a single Re adatom on monolayer MoTe2
functional: r2SCAN+rVV10
remark: this method missed its lab check on metal adatoms; one such structure, met by chance
adsorption energy from the free atom, once it has entered or rearranged the surface: -4.787 eV

the transition state of the gas-phase ligand exchange Si(CH3)3(OCH3) + Al(CH3)3 → Si(CH3)4 + Al(CH3O)(CH3)2, singlet path
functional: ωB97X-D3(BJ)
Al-O distance (forming bond): 1.81 Å
Al-O Mayer bond order (forming bond): 0.64

sapphire (alumina), O monovacancy adjacent to N replacing O, total magnetization (μB): 0 for q = +1, 1 for q = 0
functional: DFT-r2SCAN
remark: this method missed its lab check
transition level above valence band (+1/0): 3.24 eV
transition level below conduction band (+1/0): 3.91 eV

monoclinic gallium oxide, Zn replacing Ga adjacent to Sn replacing Ga, charge +1, spin 1/2, on the Ga site with 4 O at a mean 1.84 Å and the Ga site with 6 O at a mean 2.00 Å, about Cs symmetry, nucleus: Ga with 6 O at 1.88 to 2.10 Å, 4.36 Å from the atom with the most spin, mean of 2 alike
functional: DFT-HSE06
net spin on the atom (in its Voronoi cell): 0.000 electrons

bond-breaking step that turns adsorbed SiI2CH2CHCH2 into adsorbed SiICH2CHCH2 plus iodine adatom on Co/Si-terminated CoSi2(110)
functional: harmonic transition-state theory on rev-vdW-DF2
remark: this method missed its lab check on barriers; the surface itself rearranges
log10 of the backward rate constant in s⁻¹ (300 °C, per site at unit coverages): 10.5

non-crystalline In–Ga–Zn oxide with [In]:[Ga]:[Zn] = 3:1:1, In atom (with a share of the trapped electrons; neighbours O at 2.10, 2.13, 2.21 and 2.22 Å; nearest metal Zn at 3.00 Å; 1.62 Å from the defect) at an O vacancy (charge 0; the missing O was bonded to 2 In and 2 Zn; nearest metals In at 1.6 Å, In at 1.8 Å, Zn at 2.3 Å, Zn at 2.5 Å and Zn at 3.2 Å)
functional: HSE06 ΔSCF on r2SCAN geometries
remark: not checked against measurements; a learned potential made the glass; includes a lasting rearrangement of the glass
core-level In 3d binding-energy shift (relative to its element's mean in the defect-free film): -0.45 eV

O-vacancy defect near the interface of an amorphous Hf0.5Zr0.5O2 film on amorphous SiO2, 5.4 Å into the amorphous SiO2 from interface 1, total charge 0, reaction: Si-Si + H2 → Si-H + H-Si
functional: r2SCAN+rVV10
remark: one path at one site in one model; not checked against measurements
energy of the initial state relative to the neutral site alone and H2 in the gas: -0.12 eV
energy of the transition state relative to the neutral site alone and H2 in the gas: 3.15 eV

hexagonal ZnO (P63mc) with Bi substituting for 2.78% of the Zn atoms (1.2×10²¹ cm⁻³), neutral dopants in a periodic supercell, undoped r2SCAN lattice parameters, without SOC
functional: DFT-r2SCAN
remark: not checked against measurements
dopant scattering potential for electrons (rms matrix element times cell volume, between states 0.60 Å⁻¹ apart and 1.05 eV from the band edge): 150 eV Å³

hexagonal germanium dioxide, Mg replacing Ge, total magnetization (μB): 1 for q = +1, 0 for q = 0
functional: HISS
remark: it has rearranged away from the named sites; the same atoms are lower as another defect; this method missed its lab check
transition level above valence band (+1/0): 2.31 eV
transition level below conduction band (+1/0): 4.61 eV

the transition state of the gas-phase silylation Pt(acac)2 + SiHCl3 → Pt(SiCl3)(acac) + Hacac, singlet path, step 2 of 2; Hacac: acetylacetone (enol), acac: acetylacetonate
functional: ωB97X-D3(BJ)
magnitude of the imaginary frequency: 102 cm-1
Pt-H distance (additional bond between the two reactants): 1.55 Å
Pt-H Mayer bond order (additional bond between the two reactants): 0.68
total Hirshfeld charge on the first reactant's atoms: 0.04 e

wurtzite gallium nitride, Pt replacing Ga, charge +1, spin 1, about Cs symmetry, nucleus: Ga with 4 N at 1.93 to 1.99 Å, 3.16 Å from the atom with the most spin, mean of 2 alike
functional: DD-PBE0 on HSE06 geometries
remark: the ground state is unsure
quadrupole coupling eQVzz/h of ⁶⁹Ga: 17.7 MHz
net spin on the atom (in its Voronoi cell): -0.001 electrons

single Mn adatom on Mo(110) with both in-plane lattice constants reduced by 1.5%
functional: RPBE
remark: the same calculation in r2SCAN+rVV10 missed its lab check on metal adatoms
adsorption energy from the free atom (negative if bound): -2.858 eV

a-In-Ga-O (cation ratio In:Ga = 1:2), O atom (bonded to 2 In and 2 Ga at 1.91 to 2.27 Å), quenched sample no. 7, free of defects
functional: DFT-r2SCAN
remark: such values missed their lab check; a learned potential made the glass
quadrupole coupling C_Q of ¹⁷O: -3.33 MHz
field-gradient asymmetry η: 0.84

the reaction Ru(acac)3* → Ru(acac)2* + acac* on Al-terminated RuAl(100) precovered with 22.3 Ru per nm², 1.61 nm² cell, acac: acetylacetonate
functional: harmonic transition-state theory on r2SCAN+rVV10//rev-vdW-DF2
remark: the same calculation in rev-vdW-DF2 missed its lab check on clean surfaces' barriers; the barrier may be too high, as the path starts above the reactants' lowest state; may include the slab's own magnetism; the search may have missed a lower arrangement of the layer; only an estimate, as no saddle converged; may be too fast, as any rise to the separated fragments isn't counted
log10 of the forward rate constant in s⁻¹ (200 °C): 7.0
log10 of the forward rate constant in s⁻¹ (300 °C): 8.1
log10 of the forward rate constant in s⁻¹ (400 °C): 8.9
log10 of the reaction probability per collision from the gas (300 °C): 0.0

CH2/CH3-covered tetragonal WSi2(112) (Si-terminated, 4.8 CH3/nm²), periodic surface cell of 1.24 square nanometres
functional: r2SCAN+rVV10//rev-vdW-DF2
remark: the same calculation in rev-vdW-DF2 missed its lab check on clean surfaces; the surface itself rearranges
change in adsorption energy from the clean surface (positive if weaker): 0.42 eV

P-4m2 phase of InAlP2 with zinc substituted for 6.25% of its aluminum atoms (6.8×10²⁰ dopants per cm³), ordered-alloy model without spin-orbit coupling, periodic arrangement of neutral dopant atoms, undoped bulk r2SCAN cell dimensions
functional: LAK on r2SCAN geometries
remark: not checked against measurements
band velocity relative to the undoped band's (corrected for the array's band folding, at the Fermi surface): 0.96
spectral weight kept by the unfolded band (at the Fermi surface): 86 %
share of the band on Zn (at the Fermi surface): 3.1 %
share of the band on the replaced atom before doping (at the Fermi surface): 0.3 %